HSE06 on r2SCAN geometries predicts that sodium on the zinc sublattice at a threading edge dislocation with b = 1/3⟨11-20⟩ in zinc(II) oxide (space group #186) (Burgers vector 1/3⟨11-20⟩, line along [0001], glide plane (1-100), core structure: 8 ring, one defect per 10.4 Å of line) (remark: not checked against measurements) has a most stable charge state (at the core, Fermi level at mid-gap) of -1 e, a most stable charge state (in the bulk, Fermi level at mid-gap) of -1 e and a transition level above the bulk valence band (0/-1, at the core) of 0.66 eV.
r2SCAN meta-GGA gives an added indium atom in densified amorphous SiO2 (Fermi level at mid-gap) (remark: not checked against measurements; the glass is a bond-switching model) a most stable charge state of 1 e.